formula & space group & case & method & remark & surface energy [J/m2] & measured \\
\hline
sodium magnesium fluoride (100) & #62 & film thickness 11.0 Å & PBE & doubtful: it includes the strain energy of another functional's geometry & 0.74 & - \\
TiNbAlC (11-20) & #187 & film thickness 6.2 Å & r2SCAN & doubtful: it includes the strain energy of another functional's geometry & 2.65 & - \\
corundum-type gallium oxide (0001) & - & film thickness 4.5 Å & SevenNet-0 (machine-learned potential) & - & 0.91 & - \\
zinc blende ZnTe (110) & - & film thickness 8.7 Å & bond-order (force field) & - & 0.74 & surface energy 0.56 J/m² ((110) face, fracture energy, fracture experiments) \\
Fe2CoNi & Pmmm & (110) surface, 4.1 Å film & MEAM (force field) & - & 2.11 & - \\
Ag$_{2}$Cu$_{2}$Al (11-20) & #160 & film thickness 5.6 Å & EAM (force field) & - & 1.26 & - \\
MgTe$_{3}$ (100) & #113 & film thickness 3.9 Å & r2SCAN & - & 0.27 & - \\
V3Si4As2 & C222 & (001) surface, 6.4 Å film & LDA & doubtful: it includes the strain energy of another functional's geometry & 2.23 & - \\
chromium gallium carbide MAX phase (11-20) & #194 & film thickness 4.3 Å & PBEsol & doubtful & 2.78 & - \\
4H hexagonal silver (0001) & - & film thickness 4.8 Å & SevenNet-0 (machine-learned potential) & - & 0.77 & Ag (Fm-3m): mean surface energy 1.13 J/m² (solid-vapor interface) \\
TiVSi$_{4}$ (010) & #38 & film thickness 3.5 Å & PBEsol & - & 2.30 & - \\
chromium tantalate (100) & #65 & film thickness 9.7 Å & PET-OMat-S (machine-learned potential) & - & 2.00 & - \\
MnFe6 & C2/m & (001) surface, 11.3 Å film & MEAM (force field) & - & 2.30 & - \\
TiHfCN (110) & #123 & film thickness 4.5 Å & PBEsol & - & 1.74 & - \\
Fe$_{3}$Co (010) & #65 & film thickness 4.0 Å & PBEsol & doubtful: it includes the strain energy of another functional's geometry & 2.68 & - \\
Ge$_{2}$BiSbTe$_{5}$ (010) & #8 & film thickness 6.1 Å & PBE & doubtful: it includes the strain energy of another functional's geometry & 0.08 & - \\